Calculated properties

ωB97X-D3(BJ) predicts that the protonolysis reaction IrF₆(g) + PH₃(g) → Ir(PH₂)F₅(g) + HF(g) (remark: spin-contaminated; a ground state's spin is unsure; a species has a lower, rearranged form) has a d(Ir–P) of the new bond in the first product of 2.29 Å, a Mayer bond order (MBO) of the newly formed Ir–P bond in the first product of 0.93 and an Ir Hirshfeld charge (first product) of 0.60 e.